We ran PBE on the (11-20) TaMoCN surface (P3m1, trigonal) (4.4 Å thick film) and found that its surface energy is 2.73 J/m².
We ran rVV10 on the (001) WGe2 surface (I4/mmm, tetragonal) (8.3 Å thick film) (remark: doubtful: it includes the strain energy of another functional's geometry) and found that its surface energy is 1.44 J/m².